Relaxed structures from a DFT study of interstitial Be at the threading screw (c-type) dislocation in AlN (P63mc)

They can include metastable forms and reference structures, such as a clean host or a free molecule. Learned potentials proposed many of the starting structures, and made any amorphous part.

The host after the guest has left (336 Al and 336 N atoms), relaxed in r2SCAN:
672
Lattice="17.0646 -18.8737 2.4891 20.2065 18.8737 -2.4891 0 0 9.9566" pbc="T T T"
N 17.39 11.673 -1.359
N 26.65 11.679 -1.413
N 15.874 14.335 -1.386
N 20.472 11.686 -1.216
N 23.563 11.689 -1.236
N 18.937 14.392 -1.115
N 22.027 14.397 -1.053
Al 14.235 9.891 -1.046
Al 26.674 9.875 -0.866
Al 15.811 12.543 -0.869
Al 15.801 7.226 -0.837
Al 17.357 9.883 -0.784
N 20.492 17.101 -0.793
Al 18.901 7.19 -0.654
Al 25.116 7.186 -0.732
Al 20.46 9.881 -0.661
Al 23.566 9.882 -0.688
Al 25.129 12.573 -0.673
Al 17.344 4.507 -0.562
Al 22.009 7.185 -0.619
Al 18.915 12.572 -0.639
Al 22.021 12.576 -0.578
Al 20.45 4.496 -0.465
Al 23.569 4.487 -0.509
Al 17.37 15.242 -0.522
Al 20.477 15.266 -0.394
Al 18.896 1.811 -0.232
Al 22.008 1.805 -0.215
N 4.918 4.51 -0.113
N 31.32 1.903 0.011
Al 1.825 0.886 0.093
Al 4.913 0.885 0.088
N 7.981 4.621 0.087
Al 14.108 -0.92 0.196
Al 7.95 0.93 0.245
Al 35.995 0.888 0.152
N 9.338 2.083 0.169
N 32.844 4.527 0.236
N 28.107 -1.962 0.343
Al 26.581 -0.899 0.295
Al 32.83 0.985 0.314
N 9.595 7.21 0.388
Al 15.763 -3.578 0.492
Al 25.084 -3.588 0.518
Al 6.459 3.6 0.475
N 11.149 9.884 0.52
N 11.068 -4.505 0.602
N 29.847 -4.513 0.607
N 11.159 4.513 0.577
Al 11.066 1.506 0.67
N 29.718 4.497 0.703
N 12.708 7.21 0.744
Al 12.663 -3.528 0.825
Al 7.978 6.355 0.797
Al 26.61 -6.319 0.869
Al 28.149 -3.751 0.889
Al 31.303 3.515 0.93
Al 9.45 3.781 0.874
N 28.19 7.187 0.897
N 14.261 9.893 0.855
Al 29.789 -1.193 0.979
N 12.871 1.97 1.032
N 26.637 9.873 1.034
N 15.834 12.563 1.03
N 7.986 -4.488 1.057
N 14.278 4.56 1.087
N 15.817 7.213 1.064
N 17.371 9.892 1.116
Al 11.132 -6.288 1.182
Al 29.751 -6.304 1.233
N 31.548 -1.914 1.183
N 9.571 -1.733 1.224
N 26.629 4.484 1.169
Al 11.117 6.312 1.154
N 18.902 7.182 1.246
N 25.086 7.182 1.164
N 20.458 9.889 1.24
N 23.547 9.891 1.212
N 25.1 12.593 1.229
Al 9.573 -8.994 1.328
N 4.915 -4.479 1.347
N 28.168 1.727 1.325
N 17.341 4.477 1.338
Al 29.776 6.264 1.295
N 21.997 7.179 1.282
Al 12.67 9.002 1.297
N 18.922 12.596 1.262
N 22.01 12.596 1.322
N 20.439 4.473 1.436
N 23.542 4.467 1.393
Al 14.226 11.682 1.434
N 17.378 15.28 1.368
Al 9.572 -3.617 1.511
N 6.445 -1.776 1.527
Al 28.224 8.972 1.477
N 20.47 15.294 1.505
Al 8.023 -6.303 1.555
Al 31.346 -3.699 1.567
N 34.496 -1.781 1.644
N 15.761 1.752 1.576
N 25.082 1.752 1.595
Al 28.212 3.54 1.622
Al 12.702 3.69 1.551
Al 14.235 6.35 1.562
Al 15.789 9.007 1.602
N 3.374 -1.773 1.669
N 18.87 1.771 1.669
N 21.979 1.769 1.684
Al 26.666 6.285 1.66
Al 25.11 8.975 1.725
Al 26.66 11.645 1.67
Al 17.354 11.673 1.726
Al 15.805 14.325 1.705
Al 17.333 6.298 1.804
Al 18.899 8.984 1.79
Al 22.007 8.982 1.833
Al 23.566 11.675 1.842
Al 6.481 -3.611 1.917
Al 15.768 3.611 1.908
Al 20.445 6.29 1.911
Al 23.557 6.284 1.868
Al 20.46 11.677 1.862
N 17.288 -0.927 1.988
N 20.403 -0.922 1.977
N 23.496 -0.933 2.006
N 1.811 0.924 1.994
N 4.911 0.931 1.994
N 35.964 0.923 2.048
Al 25.114 3.588 1.976
Al 18.909 14.367 1.966
Al 22.021 14.369 2.025
Al 3.377 -3.605 2.075
N 14.084 -0.974 2.116
N 7.953 0.944 2.11
Al 18.879 3.602 2.073
Al 21.994 3.597 2.094
N 26.531 -0.952 2.152
Al 7.897 -0.884 2.22
Al 32.914 -0.921 2.219
Al 10.681 -0.711 2.202
Al 26.662 0.909 2.235
N 32.784 0.944 2.208
Al 14.13 0.95 2.184
N 18.875 -14.373 2.332
N 18.86 -3.61 2.256
N 21.971 -3.613 2.272
Al 4.914 -0.91 2.336
Al 17.307 0.913 2.333
Al 20.476 17.057 2.272
N 15.757 -14.365 2.431
N 20.421 -6.295 2.434
N 15.744 -3.617 2.388
N 25.083 -3.628 2.421
Al 1.832 -0.909 2.378
Al 36.013 -0.913 2.392
Al 20.423 0.912 2.368
Al 23.537 0.909 2.359
N 10.979 1.008 2.434
N 6.476 3.626 2.381
N 17.317 -11.685 2.516
N 20.426 -11.677 2.481
N 18.87 -8.988 2.517
N 21.975 -8.977 2.546
N 17.312 -6.299 2.49
N 23.533 -6.305 2.525
N 23.52 -11.644 2.596
N 15.764 -9.001 2.634
N 14.203 -11.672 2.701
N 25.091 -8.999 2.72
N 14.205 -6.34 2.691
N 28.157 -3.804 2.745
N 12.634 -3.681 2.73
Al 15.731 -1.766 2.725
Al 18.853 -1.779 2.662
Al 21.949 -1.78 2.677
Al 3.365 1.785 2.675
N 9.554 3.706 2.733
N 8.023 6.334 2.698
N 26.627 -6.35 2.768
Al 25.004 -1.78 2.795
Al 6.443 1.79 2.771
Al 34.386 1.766 2.809
N 31.227 3.575 2.837
Al 17.326 -15.289 2.881
Al 20.429 -15.292 2.854
N 12.641 -8.994 2.891
Al 20.415 -4.477 2.909
Al 27.969 -1.972 2.918
N 29.72 -1.301 2.87
Al 18.877 -12.594 3.033
N 11.075 -11.679 3.007
Al 17.319 -4.478 2.965
Al 23.51 -4.485 2.992
Al 9.494 1.86 3.038
Al 4.911 4.49 2.963
Al 14.22 -15.277 3.06
Al 15.775 -12.589 3.141
Al 21.97 -12.583 3.074
Al 17.331 -9.896 3.145
Al 20.423 -9.885 3.104
Al 18.874 -7.183 3.068
Al 21.965 -7.176 3.091
N 11.084 -6.305 3.083
N 29.771 -6.321 3.13
N 11.158 6.29 3.055
Al 23.507 -9.869 3.214
N 9.534 -8.992 3.226
Al 15.786 -7.205 3.194
Al 14.238 -4.54 3.176
Al 7.978 4.532 3.22
N 29.731 6.277 3.202
N 12.707 8.989 3.198
Al 14.228 -9.891 3.331
Al 25.052 -7.206 3.265
Al 26.567 -4.554 3.266
Al 12.724 -1.96 3.318
Al 32.844 4.474 3.257
N 14.252 11.705 3.333
Al 12.668 -12.583 3.393
N 9.429 -3.723 3.381
N 31.352 -3.732 3.443
Al 31.134 1.787 3.355
N 12.667 3.533 3.448
N 28.193 8.978 3.378
Al 26.626 -9.875 3.458
Al 12.678 -7.206 3.481
N 7.961 -6.331 3.456
N 28.089 3.648 3.509
N 14.247 6.284 3.457
Al 9.564 7.203 3.46
N 15.805 8.994 3.5
Al 11.121 -9.902 3.632
Al 28.17 -7.199 3.556
N 26.615 6.309 3.561
N 25.085 8.987 3.625
Al 11.117 9.901 3.603
N 17.353 11.71 3.624
N 26.641 11.663 3.571
N 15.774 14.457 3.582
Al 11.102 -4.518 3.668
Al 29.678 -4.545 3.706
Al 11.074 4.509 3.676
N 17.344 6.278 3.703
N 18.901 8.988 3.689
N 21.998 8.985 3.734
N 23.556 11.694 3.743
Al 9.569 -7.215 3.842
N 6.438 -3.576 3.827
N 10.966 -1.363 3.8
N 15.78 3.57 3.799
Al 29.73 4.485 3.769
N 20.44 6.28 3.81
N 23.533 6.277 3.77
Al 12.662 7.205 3.833
N 20.458 11.696 3.764
Al 31.258 -1.965 3.95
N 25.061 3.574 3.886
Al 14.222 9.906 3.929
N 18.906 14.41 3.869
N 22.022 14.398 3.926
N 3.353 -3.575 3.975
N 18.877 3.579 3.97
N 21.972 3.578 3.993
Al 28.215 7.188 3.967
N 32.823 -0.965 4.136
N 7.913 -0.863 4.068
N 26.488 0.842 4.126
N 14.116 0.87 4.097
N 29.52 1.059 4.137
Al 14.194 4.497 4.141
Al 15.773 7.204 4.139
Al 26.666 9.867 4.116
Al 15.765 12.616 4.095
Al 7.976 -4.597 4.174
Al 9.294 -2.055 4.202
N 4.896 -0.875 4.235
N 17.295 0.88 4.226
Al 12.447 1.769 4.249
Al 25.095 7.204 4.244
Al 17.334 9.899 4.19
N 20.515 17.094 4.172
N 1.815 -0.88 4.275
N 35.981 -0.889 4.284
N 20.404 0.883 4.267
N 23.483 0.876 4.261
Al 27.924 1.952 4.295
Al 26.618 4.556 4.257
Al 18.882 7.195 4.321
Al 20.448 9.887 4.317
Al 23.557 9.889 4.29
Al 18.897 12.584 4.339
Al 25.126 12.575 4.305
Al 4.914 -4.508 4.426
Al 17.308 4.501 4.413
Al 21.994 7.192 4.359
Al 22.015 12.578 4.401
Al 17.333 15.278 4.444
Al 29.31 -0.686 4.548
Al 20.426 4.501 4.512
Al 23.535 4.5 4.47
N 15.792 -1.824 4.621
N 18.868 -1.811 4.561
N 21.953 -1.814 4.578
Al 34.391 -1.825 4.648
N 3.389 1.811 4.575
Al 15.697 1.809 4.594
Al 20.473 15.264 4.582
Al 6.446 -1.809 4.665
N 25.004 -1.827 4.691
N 6.525 1.814 4.672
Al 18.848 1.813 4.738
Al 25.037 1.812 4.701
N 34.446 1.806 4.704
N 17.315 -15.262 4.78
N 20.43 -15.26 4.755
N 20.424 -4.501 4.81
N 27.96 -1.875 4.818
Al 3.368 -1.811 4.752
Al 21.956 1.813 4.763
N 18.876 -12.578 4.933
N 17.32 -4.509 4.864
N 23.533 -4.509 4.894
N 9.703 1.866 4.894
N 4.943 4.503 4.866
N 14.191 -15.267 4.954
N 15.758 -12.58 5.039
N 21.986 -12.567 4.976
N 17.325 -9.899 5.045
N 20.432 -9.883 5.005
N 18.876 -7.196 4.968
N 21.984 -7.188 4.993
N 23.539 -9.871 5.114
N 15.782 -7.233 5.093
N 14.261 -4.619 5.072
Al 17.331 -0.878 5.061
Al 20.41 -0.878 5.06
Al 23.476 -0.87 5.107
Al 1.833 0.885 5.068
Al 4.946 0.883 5.077
Al 36.002 0.88 5.109
N 8.06 4.524 5.11
N 32.916 4.618 5.147
Al 17.323 -17.09 5.186
N 14.204 -9.892 5.229
N 25.097 -7.199 5.164
N 26.642 -4.512 5.162
N 12.909 -2.079 5.152
Al 14.298 -0.924 5.224
Al 26.51 -0.866 5.19
Al 8.137 0.926 5.175
N 31.526 2.086 5.194
N 12.635 -12.576 5.283
Al 18.875 -3.577 5.336
Al 32.912 0.934 5.273
Al 18.877 -14.393 5.41
N 26.664 -9.88 5.358
N 12.647 -7.214 5.383
Al 21.969 -3.578 5.35
N 9.611 7.208 5.358
Al 15.767 -14.397 5.508
N 11.089 -9.902 5.533
N 28.218 -7.194 5.456
Al 20.425 -6.276 5.514
Al 15.784 -3.595 5.454
Al 25.054 -3.576 5.505
Al 6.484 3.586 5.47
N 11.158 9.905 5.503
Al 17.329 -11.698 5.593
Al 20.425 -11.685 5.559
Al 18.879 -8.986 5.595
Al 21.972 -8.973 5.627
Al 17.333 -6.288 5.565
Al 23.523 -6.278 5.609
N 11.088 -4.51 5.567
N 29.719 -4.482 5.598
N 11.178 4.513 5.569
Al 23.513 -11.664 5.685
Al 15.789 -9.01 5.713
N 9.539 -7.209 5.743
Al 11.184 -1.497 5.652
N 29.722 4.475 5.676
N 12.704 7.206 5.73
Al 14.22 -11.695 5.77
Al 25.076 -8.98 5.802
Al 14.264 -6.353 5.785
Al 26.624 -6.282 5.843
Al 28.126 -3.488 5.843
N 30.678 -1.652 5.829
Al 9.583 3.537 5.796
Al 8.021 6.304 5.769
N 14.26 9.903 5.829
Al 12.796 -3.776 5.86
Al 29.797 1.683 5.872
Al 31.463 3.779 5.931
N 28.186 7.199 5.868
Al 12.675 -9.005 5.969
N 9.379 -1.965 6.014
N 14.263 4.495 6.023
N 15.807 7.2 6.035
N 26.647 9.896 6.016
N 15.838 12.583 5.993
Al 11.117 -11.699 6.092
Al 11.13 -6.31 6.148
N 7.973 -4.556 6.078
N 27.941 1.988 6.138
Al 11.115 6.296 6.144
N 25.072 7.214 6.144
N 17.365 9.892 6.088
Al 29.714 -6.263 6.212
N 12.675 1.742 6.192
N 26.577 4.569 6.16
N 18.899 7.185 6.222
N 20.456 9.893 6.217
N 23.546 9.904 6.19
N 18.924 12.599 6.238
N 25.111 12.604 6.204
Al 9.574 -9.003 6.303
N 4.912 -4.475 6.325
N 17.338 4.483 6.315
Al 29.773 6.284 6.269
N 21.992 7.185 6.26
Al 12.675 9.003 6.274
N 22.015 12.601 6.3
N 17.407 15.314 6.347
Al 31.186 -3.513 6.423
N 20.436 4.476 6.413
N 23.53 4.475 6.371
Al 14.237 11.691 6.406
Al 9.55 -3.684 6.538
N 15.808 1.781 6.498
Al 12.678 3.624 6.479
Al 14.228 6.309 6.515
Al 28.23 8.987 6.456
N 20.488 15.3 6.481
Al 8.016 -6.347 6.558
N 6.493 -1.748 6.561
N 34.481 -1.748 6.571
N 18.883 1.775 6.64
N 25.078 1.752 6.604
Al 15.785 9 6.574
Al 26.684 11.68 6.648
N 3.392 -1.771 6.652
N 21.982 1.77 6.666
Al 28.127 3.697 6.656
Al 26.647 6.345 6.657
Al 25.11 9.001 6.708
Al 17.358 11.671 6.699
Al 15.841 14.329 6.668
Al 17.332 6.301 6.781
Al 23.553 6.293 6.848
Al 18.898 8.986 6.765
Al 22.008 8.987 6.811
Al 20.464 11.679 6.84
Al 23.574 11.686 6.82
Al 6.487 -3.607 6.896
Al 15.773 3.616 6.885
Al 20.444 6.293 6.888
Al 18.93 14.365 6.942
N 17.333 -0.926 6.967
N 20.433 -0.921 6.961
N 23.549 -0.926 7.005
N 1.836 0.923 6.97
N 4.955 0.932 6.972
N 36 0.929 7.022
Al 18.882 3.605 7.047
Al 25.1 3.603 6.961
Al 22.037 14.372 7.003
N 17.337 -17.065 7.087
Al 3.379 -3.604 7.057
N 14.293 -0.936 7.089
N 26.748 -0.947 7.119
N 8.161 0.979 7.095
Al 21.992 3.6 7.075
N 18.877 -3.61 7.237
Al 8.127 -0.945 7.167
Al 11.576 0.72 7.179
Al 14.359 0.891 7.196
Al 26.718 0.958 7.234
N 32.949 0.997 7.166
N 18.886 -14.375 7.311
N 21.989 -3.611 7.25
Al 4.953 -0.909 7.318
Al 30.398 -0.578 7.299
Al 17.344 0.916 7.308
Al 20.435 0.913 7.349
Al 20.522 17.059 7.266
N 15.774 -14.368 7.407
N 20.432 -6.296 7.414
N 15.768 -3.619 7.36
N 25.111 -3.605 7.402
N 11.268 -0.996 7.415
Al 1.857 -0.91 7.356
Al 36.088 -0.909 7.355
Al 23.546 0.915 7.352
N 6.498 3.622 7.365
N 17.327 -11.684 7.493
N 20.438 -11.681 7.46
N 18.879 -8.99 7.495
N 21.989 -8.982 7.526
N 17.323 -6.301 7.466
N 23.548 -6.293 7.509
Al 33.337 -0.698 7.489
N 23.548 -11.668 7.581
N 15.774 -8.992 7.612
Al 18.883 -1.779 7.646
N 29.922 1.095 7.566
Al 3.393 1.785 7.649
N 14.224 -11.646 7.669
N 25.106 -8.986 7.699
N 14.221 -6.327 7.686
N 26.666 -6.302 7.737
N 12.692 -3.697 7.718
Al 15.804 -1.783 7.747
Al 21.988 -1.78 7.659
Al 25.134 -1.754 7.748
Al 6.516 1.772 7.705
N 9.611 3.688 7.701
N 8.038 6.344 7.66
Al 20.443 -15.292 7.831
N 28.248 -3.588 7.779
Al 34.499 1.853 7.82
N 31.35 3.746 7.792
Al 17.338 -15.292 7.857
N 12.644 -8.987 7.869
Al 17.334 -4.483 7.94
Al 20.431 -4.477 7.888
Al 4.924 4.483 7.945
Al 14.234 -15.273 8.001
Al 18.886 -12.594 8.011
N 11.084 -11.675 7.995
Al 18.883 -7.184 8.046
N 11.089 -6.281 8.049
Al 23.537 -4.469 7.974
Al 12.752 -1.851 8.018
N 11.163 6.311 8.045
Al 15.785 -12.584 8.112
Al 21.985 -12.589 8.056
Al 17.338 -9.894 8.124
Al 20.432 -9.886 8.082
Al 21.98 -7.176 8.07
N 29.789 -6.261 8.116
Al 8.007 4.545 8.148
Al 23.528 -9.877 8.19
N 9.539 -8.975 8.203
Al 15.798 -7.2 8.181
Al 25.082 -7.181 8.234
Al 14.268 -4.524 8.203
Al 26.636 -4.49 8.202
Al 31.406 1.934 8.163
N 29.736 6.283 8.165
N 12.715 8.996 8.173
Al 14.24 -9.873 8.309
N 31.46 -3.589 8.332
Al 9.525 1.966 8.292
N 12.821 3.731 8.349
Al 32.919 4.548 8.303
N 14.283 11.676 8.307
Al 12.711 -12.527 8.372
Al 26.637 -9.874 8.435
N 9.583 -3.522 8.435
Al 28.264 -1.864 8.409
N 14.289 6.337 8.417
Al 9.567 7.208 8.442
N 28.197 8.977 8.355
Al 12.681 -7.196 8.454
Al 28.192 -7.168 8.538
N 8.002 -6.274 8.452
N 28.2 3.544 8.542
N 15.825 8.999 8.475
Al 11.123 -9.889 8.612
Al 11.146 4.522 8.635
N 26.643 6.277 8.553
N 25.097 8.979 8.605
Al 11.122 9.895 8.578
Al 11.175 -4.501 8.665
Al 29.804 -4.464 8.669
N 17.361 6.282 8.684
N 23.549 6.268 8.747
N 18.918 8.977 8.667
N 22.008 8.978 8.712
Al 9.587 -7.195 8.833
N 6.471 -3.562 8.787
N 11.284 1.377 8.775
N 15.815 3.582 8.795
Al 29.803 4.499 8.772
N 20.455 6.273 8.789
Al 12.68 7.216 8.8
N 30 -1.25 8.894
N 18.903 3.576 8.947
N 25.102 3.56 8.856
N 3.375 -3.573 8.955
N 14.338 0.872 9.043
N 21.999 3.572 8.974
Al 28.229 7.184 8.956
Al 8.059 -4.489 9.131
N 8.137 -0.862 9.082
N 26.714 0.839 9.139
Al 14.278 4.602 9.14
Al 9.81 -1.761 9.237
N 4.957 -0.874 9.21
N 36.051 -0.876 9.248
N 33.064 -0.835 9.241
N 17.359 0.88 9.207
N 20.447 0.881 9.247
N 23.56 0.875 9.245
Al 12.959 2.064 9.177
Al 26.685 4.489 9.244
Al 31.607 -1.984 9.31
N 1.852 -0.879 9.253
Al 4.947 -4.496 9.401
Al 28.316 1.791 9.432
N 18.857 -1.807 9.545
N 3.367 1.814 9.547
Al 6.558 -1.802 9.58
N 15.719 -1.807 9.648
N 21.975 -1.813 9.555
N 25.093 -1.826 9.644
N 6.45 1.829 9.601
Al 15.81 1.814 9.637
N 20.444 -15.26 9.731
Al 3.412 -1.809 9.725
Al 34.542 -1.839 9.734
Al 25.157 1.795 9.655
N 34.434 1.833 9.711
N 17.331 -15.258 9.759
N 17.301 -4.497 9.842
N 20.423 -4.495 9.788
N 14.223 -15.219 9.91
N 18.881 -12.573 9.911
N 18.87 -7.188 9.947
N 23.545 -4.501 9.875
N 12.534 -1.855 9.877
N 15.771 -12.559 10.013
N 21.992 -12.572 9.956
N 17.323 -9.882 10.023
N 20.431 -9.881 9.983
N 21.983 -7.185 9.969
Al 17.303 -0.877 10.05
Al 20.419 -0.882 10.035
N 23.538 -9.872 10.087
N 15.762 -7.196 10.077
N 25.094 -7.209 10.133
N 26.643 -4.57 10.096
N 14.184 -4.515 10.094
Al 23.525 -0.885 10.063
Al 17.357 -17.084 10.168
N 14.209 -9.869 10.208
N 12.671 -12.532 10.272
N 26.666 -9.877 10.336
Al 18.868 -3.575 10.313
Al 21.975 -3.576 10.329
Al 18.89 -14.389 10.388
N 12.635 -7.198 10.351
N 28.229 -7.191 10.44
Al 15.794 -14.369 10.485
Al 20.43 -11.684 10.537
N 11.09 -9.888 10.509
Al 17.326 -6.276 10.547
Al 20.423 -6.272 10.491
Al 17.337 -11.684 10.572
Al 18.879 -8.979 10.573
Al 21.972 -8.972 10.602
Al 23.524 -6.279 10.581
Al 23.519 -11.665 10.653
Al 15.786 -8.983 10.693
N 9.543 -7.197 10.729
Al 14.244 -11.663 10.76
Al 25.071 -8.987 10.776
Al 14.225 -6.295 10.757
Al 12.675 -8.987 10.947
Al 11.122 -11.683 11.066
N 17.329 -17.061 12.067
